Simulation summary

r2SCAN+rVV10 gives CsK2Na3Br6 in C2/m an electrons per atom (filled shells, Cs 5p) of 6.0, a band centre from the valence band top (filled shells, Cs 5p) of -6.40 eV, an electrons per atom (filled shells, K 3p) of 6.0, a band centre from the valence band top (filled shells, K 3p) of -11.77 eV, an electrons per atom (filled shells, Br 4p) of 5.8 and a band centre from the valence band top (filled shells, Br 4p) of -0.70 eV.

DFT-r2SCAN gives Au₆MgSc₂ in C2/m a mean interband ε2 from 800 to 2500 nm of 28.

DFT-r2SCAN predicts that LaFe4Ga8 in I4/mmm has a formation energy of -0.2 eV/atom.

DFT-r2SCAN predicts that PuBa₅N₄H₂ in Amm2 has a nearest neighbours (Pu–N) of 2.20 Å, a nearest neighbours (Ba–N) of 2.56 Å and a nearest neighbours (Ba–H) of 2.83 Å.

r2SCAN+U predicts that Cr₃NbP₆O₂₄ in R3 has an energy above hull of 55 meV/atom and a density of 3.13 g/cm³.

r2SCAN+rVV10 gives Ag3TcCl8 in C222 a magnetisation of 0.10 T and a spin polarisation at Fermi level of 70 %.

r2SCAN+rVV10 gives KCuScSe3 in P21/m a field gradient Vzz (K) of -1.03 ×10²¹ V/m², a field gradient's asymmetry (K) of 0.22, a quadrupole coupling size (K) of 1.50 MHz, a highest NQR line (K) of 0.756 MHz, a field gradient Vzz (Cu) of 4.78 ×10²¹ V/m² and a field gradient's asymmetry (Cu) of 0.93.

DFT-r2SCAN predicts that CuLiNa₃TeO₆ in C2 has an effective density of valence states at 300 K of 6.1e+20 per cm³, a distance to the next valence band of its spin of 0.80 eV and a distance to the valence top of the other spin of 0.40 eV.

r2SCAN+U gives PtMnF₆ in R3̄ a formation energy of -2.1 eV/atom.

r2SCAN+rVV10 gives zinc polonide in F4̄3m a shear modulus of 19.8 GPa, a Young's modulus of 51.7 GPa, a Poisson ratio of 0.31, a density of 7.33 g/cm³, a hydrostatic bulk modulus of 44.6 GPa and a universal anisotropy index of 0.76. As measured, it has a density of 7.2 g/cm³ (sphalerite).

r2SCAN+rVV10 predicts that Mg₃GeTe₄ in I4̄2m has an electron effective mass of 0.50 m_e.

DFT-HSE06 predicts that NH4(HF)3F in R3c has a calculated band gap of 9.8 eV.